Formula & Space group & Method & Result \\
\hline
C$_{10}$H$_{10}$Cl$_{2}$N$_{6}$O$_{2}$Zn & P2$_{1}$/m & hybrid DFT (HSE06) & calculated minimum direct band gap 3.85 eV; calculated band gap with SOC 3.83 eV \\
YPtAs & P6$_{3}$/mmc & DFT (r2SCAN) & bulk modulus B$_{0}$ 122 GPa \\
Sc$_{2}$ZrNi$_{2}$ & P4/mbm & DFT (r2SCAN) & shortest Ni–Ni bond length 2.34 Å; Zr–Ni nearest-neighbor distance 2.55 Å; Sc–Ni nearest-neighbor distance 2.83 Å \\
RuOF$_{2}$ & P2$_{1}$ & DFT (r2SCAN) & formation enthalpy -1.6 eV/atom \\